DFT results

We ran rev-vdW-DF2//r2SCAN+rVV10 on HfCl4 adsorbed on a full inhibitor layer of (dimethylamino)trimethylsilane (bound by SiMe3(NMe2) + H* → SiC3H9* + C2H7N; 2.5 per nm²) on α-cristobalite SiO2(101) with 4.9 single silanols per nm² (1.63 nm² cell) (remark: not checked against measurements) and found that its molecular adsorption energy (negative if bound) is -0.32 eV.

We ran transition-state theory on ωB97M-V//r2SCAN+rVV10 on H2 adsorbed on non-crystalline HfO2 (OH coverage 6.7 nm⁻²) carrying the O-Ru(dmpd)* fragment of O-H* + Ru(dmpd)2 → O-Ru(dmpd)* + Hdmpd (supercell area 1.19 nm², p_gas = 10 Pa) (remark: not checked against measurements; one patch of a glass that a learned potential made; the precursor's own reaction is doubtful) and found that its log10 of the equilibrium fractional coverage by the intact molecule, ignoring reactions (250 °C) is -7.7.

When the reaction Ru(tmm)(CO)3 → Ru(tmm)(CO)2* + CO* (Ru(tmm)(CO)3 = tricarbonyl(trimethylenemethane)ruthenium) at a full inhibitor layer of 1,2-ethanedithiol (bound by ethanedithiol → C2H5S2* + ½ H2; 3.4 per nm²) on bare (100) face of TiN (lateral cell area: 1.78 nm²) is calculated with rev-vdW-DF2//r2SCAN+rVV10 (remark: not checked against measurements; an unconfirmed saddle; its electronic state is in doubt; the reference layer relaxed to a lower form), the transition-state energy (relative to the separated reactants) is 1.35 eV, the activation barrier (from the adsorbed state) is 1.72 eV and the shift of the transition-state energy by the inhibitor (inhibited less uninhibited surface, each at its best site) is 1.65 eV.

We ran transition-state theory on r2SCAN+rVV10 on the reaction C5H7N2* + H2O → IMe + OH* at a full inhibitor layer of 1,3-dimethylimidazol-2-ylidene (bound by IMe → C5H7N2* + ½ H2; 3.8 per nm²) on bare Ru(0001) (1.57 nm² cell, gas at 10 Pa) (remark: this method missed its lab check on layers' densities and losses; may be too slow, as its settled product isn't used; the loss may only thin the layer; with estimated vibrations) and found that its log10 of the net rate per site in s⁻¹, ignoring competing reactions (150 °C) is -16.8, its log10 of the net rate per site in s⁻¹, ignoring competing reactions (250 °C) is -12.1, its log10 of the net rate per site in s⁻¹, ignoring competing reactions (350 °C) is -8.9 and its log10 of the net rate per site in s⁻¹, ignoring competing reactions (450 °C) is -6.6.